Simulation summary

compound	symmetry	method	result
Al₂GaLa₂Si	P-6m2	r2SCAN	imaginary part of the dielectric constant due to interband transitions at 3 eV 14; imaginary part of the dielectric constant due to interband transitions at 5 eV 9.5
Ga₇Ni₃	Im-3m	r2SCAN	zz component of the Ni electric-field-gradient tensor in its principal axis system -2.43 ×10²¹ V/m²; Ni quadrupolar asymmetry parameter ηQ 0.00; abs(CQ) for Ni 9.53 MHz; Ni NQR frequency ν_NQR (highest line) 4.76 MHz
Ag₂Br₆Pt	R-3	r2SCAN+rVV10 shifted to the HSE06 gap	calculated absorption threshold measured from the band-gap energy 0.11 eV; absorption threshold for vertical transitions at α = 10 μm⁻¹ 2.27 eV; direct absorption coefficient at 589 nm 0.00 per μm; photovoltaic efficiency limit of a 0.5 μm film from direct optical transitions 18.0 %
Y4GeSe3	Cmmm	r2SCAN	Y–Ge nearest-neighbor distance 2.82 angstrom; Y–Se nearest-neighbor distance 2.90 angstrom